First-principles data

HfO$_{2}$ (P4$_{2}$/nmc), (100) surface, thickness t = 8.8 Å | LDA | electron affinity 2.12 eV [experiment: HfO2 (phase not stated): electron affinity 2.5 eV]
Y$_{3}$ScCu$_{4}$ (Im$\bar{3}$m) | GGA-PBEsol | transverse sound velocity v$_{t}$ of the polycrystalline aggregate 2.473 km/s | Debye temperature from elastic constants 307.1 K
Y$_{2}$Al$_{3}$SnSi (Cm), (010) surface, thickness t = 10.3 Å | GGA-PBEsol | E$_{vac}$ − E$_{F}$ 3.96 eV
CV2 (Pbcn), (010) surface, 11.5 Å film | PET-OMAD-S (machine-learned potential) | surface formation energy 3.47 J/m^2